Simulation summary

We ran DFT-PBEsol on tetragonal Ni2RhLu3 (P4/mmm, no. 123) (remark: without LO-TO splitting) and found that its highest zone-center phonon is 156 cm-1.
When trigonal AlGa5P3Sb3 (P3m1, no. 156) is calculated with DFT-PBEsol (remark: without LO-TO splitting), the highest zone-center phonon is 423 cm-1.
When HgZn4STe4 (R3m) is calculated with PET-MAD-S 1.6 (machine-learned potential) (remark: without LO-TO splitting), the highest zone-center phonon is 295 cm-1.
When tetragonal SnMg2SiP4 (I-4, no. 82) is calculated with DFT-r2SCAN (remark: without LO-TO splitting), the highest zone-center phonon is 461 cm-1.
When tetragonal Hf3Si2 (P4/mbm, no. 127) ((001) biaxial strain, ε = +1%) is calculated with DFT-r2SCAN (remark: without LO-TO splitting), the highest zone-center phonon is 402 cm-1.
We ran PET-OMAD-S (machine-learned potential) on monoclinic Al2Ga3InAs6 (Cm, no. 8) (remark: without LO-TO splitting) and found that its highest zone-center phonon is 350 cm-1.
When hexagonal GaRuTi (P-62m, no. 189) is calculated with PET-OMat-S (machine-learned potential) (remark: without LO-TO splitting), the highest zone-center phonon is 303 cm-1.
When orthorhombic Sn3AgAu4 (Pmm2, no. 25) ([001] axis strained uniaxially by +2%) is calculated with PET-OMat-S (machine-learned potential) (remark: without LO-TO splitting), the highest zone-center phonon is 166 cm-1.
We ran MACE-MPA-0 (machine-learned potential) on cubic RhVSb (F-43m, no. 216) (external pressure of 7.5 GPa) (remark: without LO-TO splitting) and found that its highest zone-center phonon is 206 cm-1.
When tetragonal BiCu2LaO2Se2 (P4mm, no. 99) is calculated with DFT-r2SCAN (remark: without LO-TO splitting), the highest zone-center phonon is 430 cm-1.
When VSn2S2Se4 (P3m1) (on the lattice of TaSn2S2Se4) is calculated with rVV10 (remark: without LO-TO splitting), the highest zone-center phonon is 306 cm-1.
We ran DFT-PBEsol on tetragonal Zr4GeSi (I422, no. 97) ((100) biaxial strain, ε = -3%) (remark: without LO-TO splitting) and found that its highest zone-center phonon is 349 cm-1.